Calculated properties

With GGA-PBEsol, we obtain for ordered InBr0.5Cl0.5 (Pmmn, no. 59) (superlattice, 2/2 stacking) a mean separation ⟨d⟩ between chlorine and its 6 closest neighbors of 3.153 Å.